Simulation summary

Zn4BeS5 (space group I-4) | HSE | enthalpy of formation -1.00 eV per atom
Ho$_3$GaO$_6$ (space group Cmc2$_1$, #36) | r²SCAN | enthalpy of formation -3.51 eV per atom
Zr$_5$TaC$_6$ (space group C2/m, #12) | r2SCAN+rVV10 | enthalpy of formation -1.01 eV per atom
Sb2Te2S (space group R-3m) | r2SCAN+D4 | enthalpy of formation -0.19 eV per atom
PbGe$_3$S$_4$ (space group Pm, #6) | r2SCAN+rVV10 | enthalpy of formation -0.36 eV per atom
NaLaTi$_2$O$_6$ (space group Pmn2$_1$, #31) | HSE | enthalpy of formation -3.16 eV per atom
Sr2RuNbO6 (space group I4/m) | r²SCAN | enthalpy of formation -2.69 eV per atom
Cu$_8$HfSn$_3$S$_{12}$ (space group P1, #1) | B3LYP | enthalpy of formation -0.59 eV per atom
LiAu$_3$Ga (space group P2$_1$/m, #11) | r²SCAN | enthalpy of formation -0.34 eV per atom
Sr7Cu16CrO24 (space group Cm) | r²SCAN | enthalpy of formation -1.46 eV per atom
BaAu$_5$Sn$_2$ (space group Immm, #71) | r²SCAN | enthalpy of formation -0.40 eV per atom
Nb$_3$Mo (space group P4/mmm, #123) | r²SCAN | enthalpy of formation -0.07 eV per atom
Mo$_{16}$CoNi$_{31}$ (space group Fmm2, #42) | r²SCAN | enthalpy of formation -0.04 eV per atom
CaIn2Se4 (space group Fddd) | r2SCAN+rVV10 | enthalpy of formation -1.13 eV per atom
Zr$_2$TiTe$_4$ (space group C2/m, #12) | r2SCAN+rVV10 | enthalpy of formation -1.02 eV per atom
TmCuSb$_2$ (space group P4/nmm, #129) | r²SCAN | enthalpy of formation -0.64 eV per atom
β-Ca$_2$SiO$_4$ | r²SCAN | enthalpy of formation -3.31 eV per atom; vs measured: formation enthalpy -2255.2 kJ/mol, or -3.3391 eV/atom (monoclinic, 298 K)
DyPtIn (space group P$\bar{6}$2m, #189) | r²SCAN | enthalpy of formation -1.15 eV per atom
ZnHfF6 (space group R-3) | r2SCAN+rVV10 | enthalpy of formation -3.55 eV per atom
Sb2S (space group P21/m) | r2SCAN+D4 | enthalpy of formation -0.05 eV per atom
half-Heusler ScPtBi | r2SCAN+rVV10 | enthalpy of formation -1.05 eV per atom
Zr$_2$CTe (space group P6$_3$/mmc, #194) | r²SCAN | enthalpy of formation -1.05 eV per atom
PdAl$_3$ (space group P2$_1$/m, #11) | r²SCAN | enthalpy of formation -0.46 eV per atom
Y$_2$IrGa$_3$ (space group Pmc2$_1$, #26) | r2SCAN+rVV10 | enthalpy of formation -0.84 eV per atom
La$_{24}$GaTi$_7$O$_{48}$ (space group Cm, #8) | HSE | enthalpy of formation -3.37 eV per atom
UPt$_3$ (space group Pm$\bar{3}$m, #221) | r²SCAN | enthalpy of formation -0.87 eV per atom
Sc2(SeO3)3 (space group P63/m) | r²SCAN | enthalpy of formation -1.94 eV per atom; vs measured: Sc2(SeO3)3 (amorphous): formation enthalpy -660.91 kcal/mol, or -2.0471 eV/atom (298 K, solution calorimetry)
LiAlCl$_4$ (space group P$\bar{4}$2c, #112) | r²SCAN | enthalpy of formation -1.91 eV per atom
Ba$_{18}$Sr$_{35}$CaO$_{54}$ (space group P1, #1) | r²SCAN | enthalpy of formation -2.88 eV per atom
Mn$_2$Co$_4$GaGe (space group R$\bar{3}$m, #166) | r²SCAN | enthalpy of formation -0.26 eV per atom
AsPO5 (space group P212121) | r²SCAN | enthalpy of formation -1.74 eV per atom
LiGeTe2 (space group P-1) | r²SCAN | enthalpy of formation -0.50 eV per atom